When AlGa$_{3}$Rh$_{4}$Y$_{2}$ [No. 115] is calculated with DFT (r2SCAN), the real permittivity ε′ at 633 nm is -3.7 and the imaginary permittivity ε″ at 633 nm is 15.